Computed values

Formula	Symmetry	Case	Method	Remark	Surface energy [J/m²]
Ga4Fe	P4/mmm, #123	(111) surface plane	DFT (r2SCAN)	-	0.83
Pt2Ho3	P4/mbm, #127	(210) surface plane	DFT (r2SCAN)	-	1.22
Sn3As2O	Cm, #8	(301) surface plane	DFT (r2SCAN)	-	0.26
PtRbCs	P63/mmc, #194	(10-12) surface plane	r²SCAN+rVV10	perhaps lowered by a distortion	0.37
cubic Li2S	-	(331) surface plane	DFT (r2SCAN)	-	0.53
YNHCl	R-3m, #166	(0001) surface plane	r²SCAN+D4	-	0.08
Cs2Cu3Au3S4	P-3m1	(01-11) surface	r²SCAN+rVV10	may be polar	0.52
NaCl-type MgSe	-	(100) surface plane	r²SCAN+rVV10	-	0.53
CoAgTe4	P21/c, #14	(101) surface plane	r²SCAN+rVV10	-	0.61
Mg2CuN2	I4/mmm, #139	(001) surface plane	r²SCAN+rVV10	-	1.18
Ba2ScWO5N	I4mm	(110) surface	DFT (r2SCAN)	-	1.24
Mg15Te4Se11	P21, #4	(102) surface plane	DFT (r2SCAN)	perhaps lowered by a distortion	0.46
K3SeF	Pnma, #62	(121) surface plane	DFT (r2SCAN)	-	0.28
Pb2HfO6	Pbcn	(310) surface	DFT (r2SCAN)	-	1.14
RuBi6O12	P-1, #2	(10-1) surface plane	DFT (r2SCAN)	-	0.31
IrBaAs3	I4mm, #107	(101) surface plane	DFT (r2SCAN)	-	0.61
AgCuBa3	C2/m, #12	(20-1) surface plane	r²SCAN+rVV10	-	0.33
Bi2Ba4Te	I-42d, #122	(001) surface plane	r²SCAN+rVV10	may be polar	0.64
Cr2FeS4	C2/m, #12	(100) surface plane	DFT (r2SCAN)	-	0.68
Hg10MgEuSe4S8	P1, #1	(10-1) surface plane	r²SCAN+rVV10	-	0.42
Mg3B2O2	R-3m, #166	(10-14) surface plane	DFT (r2SCAN)	-	1.48
Al2TmGe2	P-3m1, #164	(01-11) surface plane	DFT (r2SCAN)	-	0.80
Ag2SiO3	C2/c	(001) surface	DFT (r2SCAN)	-	0.54
A15 AlMo3	Pm-3n, #223	(221) surface plane	DFT (PBEsol)	-	3.34
RhAcSi3	C2/m, #12	(010) surface plane	DFT (r2SCAN)	-	1.13
PrSmAl2O6	R32	(01-18) surface	DFT (r2SCAN)	-	1.71
Sn3Ba4O10	I4/mmm, #139	(001) surface plane	DFT (r2SCAN)	-	0.53
AcAsS	P4mm	(201) surface	DFT (r2SCAN)	may be polar	0.70
Dy2O2S	P63/mmc	(0001) surface	DFT (r2SCAN)	-	1.09
Nb2LiNaTe4	C2/m, #12	(101) surface plane	r²SCAN+rVV10	-	0.48
Zr2BeB3	R-3	(10-11) surface	DFT (r2SCAN)	-	2.99
CoNiTe2	P-3m1, #164	(01-11) surface plane	DFT (r2SCAN)	-	0.25